{"compound": "tetragonal Tl2Fe2O5", "space_group": "No. 123", "method": "r2SCAN+U", "formation energy [eV/atom]": -1.23}